Crystal & Case & Method & Remark & Result \\
\hline
SiI₂N(C(CH₃)(NCH(CH₃)₂))(CH(CH₃)₂)* → SiIN(C(CH₃)(NCH(CH₃)₂))(CH(CH₃)₂)* + I* on the Co/Si-terminated CoSi₂(110) surface & - & rev-vdW-DF2 & not checked against measurements & surface reaction energy ΔE, each adsorbate in its own cell -0.25 eV \\
oxygen vacancy in a TiN(001)/a-Al₂O₃/TiN(001) electrode stack & in amorphous Al₂O₃, 3.5 Å from the outermost electrode layer at interface 2, site with 3 Al nearest neighbours, areal density 8.6×10¹³ cm⁻² & LAK & one site in one model; not checked against measurements & gettering energy of this site's O into the electrode on an inner N site, the N moving towards the interface or into it (negative if exothermic) 5.95 eV \\
Si₀.₅Ge₀.₅(100) (2×1) reconstruction with one Cl on each atom of the dimers & etch step Cl(g) → Cl (on its neighbour Si), with none of the surface's bonds parted (the first reaction of Cl• near the Si-Si back bond of (*Ge)(*GeCl)(*Si)SiCl), A = 1.22 nm² per surface cell & r²SCAN+rVV10 & its electronic state is in doubt; one random arrangement of the alloy & new silicon–chlorine bond length in the product 2.28 angstrom \\
amorphous phase of In-Ga-Zn-O with 2:1:1 cation stoichiometry & O atom (bonded to 3 In and 1 Ga; 3.56 Å from the defect) at an O vacancy with one H 2.6 Å away (charge -1; as H on metal; the missing O was bonded to 3 In; the metals nearest to the vacant site are In at 1.7 Å, In at 1.8 Å, In at 2.3 Å, In at 3.1 Å and Ga at 3.4 Å) & r2SCAN & not checked against measurements; a learned potential made the glass; it may ionize in a larger cell; metals trap two of the electrons, and in HSE06 such forms are almost never as stable as charge +1; without the cell's charged background, about 0.2 eV higher per unit of positive charge; with the core hole its sign may differ & initial-state O 1s core-level binding energy shift relative to the O average in the defect-free film 0.39 eV; O 1s binding energy shift in the initial-state approximation, relative to the same atom without the defect -0.08 eV \\